optB86b-vdW on r2SCAN geometries run on AuAl₂ (purple plague) (Fm3̄m), Os on the Au site, Δμi ≤ 0 and vacancy E_f ≥ 0 as the only bounds on the rich limits, no limits from other compounds (remark: not checked against measurements) finished: solution energy (Au-rich, Os from bulk Os) = 0.49 eV, solution energy (Al-rich, Os from bulk Os) = -0.83 eV
r2SCAN+rVV10 run on α-quartz SiO2(0001) with 9.7 geminal silanols per nm², band of the rock of CH3 bonded to Si (mixed with the antisymmetric Si-C stretch of CH3 bonded to Si; the 2nd highest in wavenumber of 3 such; 2 modes per cell) at the reacting site after the step O-H* + SiMe3(NMe2) → O-SiMe3* + HNMe2, 1.4 nm² cell (remark: the product may have lower forms) finished: share of the named motion in the band = 57 %
r2SCAN run on ZrSi₂ (zirconium disilicide) (Cmcm), Ni diffusion by exchange with a vacancy, substitutional on the Si site, bound to V_Si, lattice parameters c < a < b (remark: not checked against measurements) finished: solute-vacancy binding energy (positive if they attract) = -0.24 eV
r2SCAN+rVV10//rev-vdW-DF2 run on reaction MoCp2Cl2* → MoCpCl2* + (Cp)* on Mo(110) precovered with 3.4 C2H5 per nm², in-plane cell area 1.75 nm² (remark: the same calculation in rev-vdW-DF2 missed its lab check on clean surfaces' barriers; any barrier to entering the layer is left out; only an estimate, as no saddle converged) finished: energy of the transition state relative to the gas-phase reactant = -2.07 eV
r2SCAN run on C adatom dangling bond above a second-layer C, backed by three Si, near the SiO₂/4H-SiC interface on the polar faces, 0.5 Å into the amorphous SiO2 from interface 1, the Si face, (0001), of 4H-SiC against SiO2, total charge +1, reaction: among the atoms of C-H + H in a bond of the channel, a step that breaks C-H, Si-C and Si-H and forms C-Si and C-H (remark: one path at one site in one model; the same calculation in HSE06 missed its lab check) finished: reaction energy (final less initial state) = -2.56 eV
DD-RSH-CAM run on galena (lead sulfide) (Fm3̄m), P on the Pb site finished: distance from the P atom to its nearest neighbour, S (charge +1) = 2.14 Å, displacement of the P atom from the lattice site (charge +1) = 0.58 Å
TASK run on Si on Ga's site with added H near the interface of Si3N4 on the polar faces of GaN, in the GaN, 5.9 Å away from interface 1 with Si₃N₄, gallium face (0001) (remark: one site in one model; a metastable level in HSE06; the passivant doesn't stay bonded at the defect; the same calculation in HSE06 missed its lab check) finished: transition level above valence band of GaN (+2/+1) = 2.48 eV, transition level above valence band of GaN (+1/0) = 1.48 eV
r2SCAN+rVV10 run on amorphous Si₃N₄ slab bearing 4.3 NH₂ and 4.3 NH per square nanometer of surface, etch step (*N)2Si(OH)2 + H2O(g) → (*N)Si(OH)3 + *NH (H2O breaking the Si-N back bond, with a neighbouring group of the surface as the proton's relay; once the site has reacted with 1 H2O), Si site with initial bond lengths Si-O 1.63, 1.66 Å and Si-N 1.75, 1.79 Å, breaking the 1.75 Å bond, 1.16 nm² cell (remark: its edge-sharing tetrahedra may be unusually reactive; one patch of a glass that a learned potential made; one site of one small amorphous model; the product has a lower form; the surface is metastable, as it has a lower form) finished: highest occupied level of the slab (after the step, with any gaseous product gone, relative to vacuum) = -5.29 eV, lowest unoccupied level of the slab (after the step, with any gaseous product gone, relative to vacuum) = -1.06 eV, change in the cell's outward dipole (after the step, with any gaseous product gone, from the surface before the step) = -0.20 e Å
r2SCAN+rVV10 run on amorphous phase of Ta₂O₅, reaction Ta-O + HCl → Ta-Cl + H-O of one molecule with one Ta-O bond, single typical site: bond length 1.87 Å, Ta under attack with 6 O neighbors, departing O with 2 Ta neighbors and a bond angle of 135° (remark: this method missed its lab check on reaction energies; a learned potential made the glass; other bonds change too; the search is unsure in glasses with a metal; the molecule splits at another bond first; the attacked bond doesn't fully break) finished: free energy of reaction (each gas at 1 bar, 25 °C) = 1.62 eV, free energy of reaction (each gas at 1 bar, 400 °C) = 2.25 eV, free energy of reaction (each gas at 1 bar, 900 °C) = 3.06 eV
LAK on r2SCAN geometries run on a-Ga-Zn-O (cation ratio Ga:Zn = 2:1), O atom (neighbours Ga at 1.76 Å (which has 4 O), Ga at 1.77 Å (4 O); 3.58 Å from the defect) at an O vacancy (charge +2; the missing O was bonded to 3 Ga and 1 Zn; nearest metals Ga at 2.4 Å, Ga at 2.4 Å, Ga at 2.5 Å, Zn at 2.7 Å and Zn at 3.0 Å) (remark: such values missed their lab check; a learned potential made the glass; includes a lasting rearrangement of the glass) finished: quadrupole coupling C_Q of ¹⁷O = 4.45 MHz, field-gradient asymmetry η = 0.86
HSE06 run on w-aluminum nitride, Hf on the Al site adjacent to Ti on the Al site, charge -1, spin 3/2, about C1 symmetry, nucleus: Al with 4 N at 1.85 to 1.92 Å, 2.93 Å from the atom with the most spin (remark: the ground state is unsure; the isotropic part lacks core polarization) finished: principal ²⁷Al hyperfine value (smallest in size) = -1.33 MHz, principal ²⁷Al hyperfine value (middle in size) = -1.66 MHz, principal ²⁷Al hyperfine value (largest in size) = 5.44 MHz
r2SCAN on r2SCAN+rVV10 geometries run on antipolar Pbca HfO₂ (201) slab in vacuum (8 cation layers), Miller indices referred to a 10.0 × 5.2 × 5.0 Å cell, 3 H₂O adsorbed per 74 Å² surface cell on each side (remark: not checked against measurements) finished: energy relative to the bulk monoclinic (P21/c) phase and free H2O at 0 K = 201.3 meV per cation, energy of the crystal that it was cut from relative to the bulk monoclinic (P21/c) phase = 44.1 meV per cation
HSE06 run on rutile TiO2 (P42/mnm), Ir on Ti's site, charge +2, spin 3/2, about D2h symmetry, nucleus: O with 1 Ir at 1.90 Å and 2 Ti at 2.06 Å, 1.9 Å from the atom with the most spin, mean of 4 alike finished: net p spin on the atom (in its PAW sphere) = 0.210 electrons
PBEsol run on W-for-Ti substitutional defect at the coincidence heterointerface between C54 TiSi₂(001) and bcc Ta(110), solute coverage of one atom per 1.18 nm², 6 surface cells matched to 15, twisted by 10.7°, Ta under 1.6% and 0.2% strain, shortest axis taken as a and longest as c (remark: not checked against measurements; an idealized interface, with no sites tried inside the Ta) finished: segregation energy from a substitutional site in bulk TiSi2 (negative if bound) (most stable site) = -0.07 eV
RPBE//rev-vdW-DF2 run on CH₃ on Ru(0001) at an initial Cp coverage of 1.9 nm⁻², in-plane cell area 1.59 nm² (remark: the same calculation in rev-vdW-DF2 missed its lab check on clean surfaces) finished: adsorption energy (negative if bound) = -1.57 eV
r2SCAN+rVV10 run on single Cs atom on freestanding 1H-WS₂ monolayer with two adjacent S vacancies in the top S layer, landing site when arriving from above (remark: this method missed its lab check) finished: height above the sheet's mid-plane = 3.72 Å
r2SCAN+rVV10 with PBEsol's Born charges and ε∞ run on RP-phase Sr₅Ti₄O₁₃ co-doped with 2 La at the Sr site and 2 Sc at the Ti site per 2 f.u., lowest-energy arrangement found, stress-free, space group P1̄, axes of the ideal Ruddlesden-Popper cell with a ≤ b, single domain at 0 K, clamped strain (remark: this method missed its lab check) finished: permittivity between fields of ±1 MV/cm (along a) = 96.7, polarization induced by 1 MV/cm (along a) = 8.48 μC/cm², energy density stored at 1 MV/cm (along a) = 3.67 J/cm³
HSE06 ΔSCF on r2SCAN geometries run on alpha-gallium nitride, Sc on the Ga site, charge 0, atom: Ga with 4 N at 1.94 to 1.97 Å, 5.1 Å from the defect (remark: such values missed their lab check, which had only other elements) finished: core-level Ga 2p binding-energy shift (relative to the perfect crystal) = 0.06 eV
HSE06 run on C-type scandium oxide, F on the O site adjacent to N on the O site, ground-state structure at each charge state q (remark: its two charges lie on unlike sites or axes; not checked against measurements) finished: transition level above valence band (+1/0) = 1.96 eV, pressure coefficient of the transition level's height above the valence band (+1/0) = -1 meV/GPa, pressure coefficient of the transition level's depth below the conduction band (+1/0) = 9 meV/GPa
HSE06 run on silicon dangling bond back-bonded to three N atoms with an Br atom added, near the interface of SiO₂ on Si₃N₄, depth in a-Si₃N₄ = 6.8 Å, relative to interface 1 (remark: one site in one model; shallow levels aren't counted; a lower structure may be missing; the passivant doesn't stay bonded at the defect; the defect moves or rebonds away from this site; a nearby site is lower; a lower state of another sort isn't counted; its rebonding leaves an atom further out short of a bond) finished: stable charge with the Fermi level at the VBM of amorphous Si3N4 = 2 e, stable charge with the Fermi level at the CBM of amorphous Si3N4 = 0.00 e
DD-PBE0 on HSE06 geometries run on zinc-blende boron nitride, Mn on the B site, charge +2, spin 1, about Td symmetry, nucleus: B with 4 N at 1.54 to 1.58 Å, 2.63 Å from the atom with the most spin, mean of 12 alike finished: isotropic ¹¹B hyperfine coupling a = 7.10 MHz, axial ¹¹B hyperfine coupling b (A∥ = a + 2b) = 1.75 MHz, quadrupole coupling eQVzz/h of ¹¹B = 0.95 MHz, net spin on the atom (in its Voronoi cell) = 0.013 electrons
PW6B95-D3(BJ)//ωB97X-D3(BJ) run on gas-phase protolysis Pt(CH3)3Cp + HI → Pt(CH3)3I + CpH (remark: the same calculation in ωB97M-V missed its lab check on transition metals' reaction enthalpies) finished: reaction enthalpy at 298 K = 9.3 kJ/mol
HSE06 on r2SCAN geometries run on additional rhodium atom in the amorphous ZrSiO₄ matrix, -1 charge state, Fermi level at the middle of the gap, averaged over supercells using the most stable site in each (remark: not checked against measurements; a learned potential made the glass) finished: solution energy (against a free Rh atom) = -0.82 eV
r2SCAN run on a regular Si-O bond near the interface of HfO2/SiO2 on Si(110), 1.0 Å into the amorphous SiO2 from interface 1, the upper (110) face of Si against SiO2, total charge 0, reaction: among the atoms of Si-O + H2O, a step that breaks O-H and forms O-H, O-Hf and Si-O (remark: one path at one site in one model; a more direct path may be much lower; may include a change elsewhere in the stack; not checked against measurements) finished: forward barrier = 0.70 eV, reverse barrier = 0.36 eV